Computed values

triclinic MoSeS3Cl (P-1)
functional: r2SCAN+rVV10
valence-band separation E_v1 − E_v2: 0.15 eV

Sr2CaPN (P4/mmm)
functional: r2SCAN meta-GGA
valence-band separation E_v1 − E_v2: 0.00 eV

rhombohedral Rb3K2AuSb2 (R-3m)
functional: r2SCAN+rVV10
valence-band separation E_v1 − E_v2: 0.00 eV

triclinic Ho3AuO6 (P-1)
functional: r2SCAN meta-GGA
valence-band separation E_v1 − E_v2: 0.25 eV

rhombohedral Cu3TaSe3S (R3m)
functional: r2SCAN meta-GGA
valence-band separation E_v1 − E_v2: 0.02 eV

C15H18ClNO (P21)
functional: r2SCAN+rVV10
valence-band separation E_v1 − E_v2: 0.00 eV

monoclinic OsSbS (P21/c)
functional: r2SCAN meta-GGA
valence-band separation E_v1 − E_v2: 0.00 eV

triclinic C18H15BrNO3P (P-1)
functional: r2SCAN+rVV10
valence-band separation E_v1 − E_v2: 0.20 eV

Na2AsH (I4mm)
functional: r2SCAN meta-GGA
valence-band separation E_v1 − E_v2: 0.00 eV

monoclinic strontium molybdate(VI) (P21/c)
functional: r2SCAN meta-GGA
valence-band separation E_v1 − E_v2: 0.00 eV

trigonal NaTmMgCl6 (P-31c)
functional: r2SCAN+rVV10
valence-band separation E_v1 − E_v2: 0.01 eV

orthorhombic BiMgGaS4 (Imma)
functional: r2SCAN meta-GGA
valence-band separation E_v1 − E_v2: 0.22 eV

Na2TlCl3 (Pmc21)
functional: r2SCAN+rVV10
valence-band separation E_v1 − E_v2: 0.51 eV

triclinic SrSi7P10 (P1)
functional: r2SCAN meta-GGA
valence-band separation E_v1 − E_v2: 0.40 eV

monoclinic C10H20F2N2O2Si2 (P21/c)
functional: r2SCAN+rVV10
valence-band separation E_v1 − E_v2: 0.00 eV

monoclinic Bi2SnF8 (C2/m)
functional: r2SCAN meta-GGA
valence-band separation E_v1 − E_v2: 0.43 eV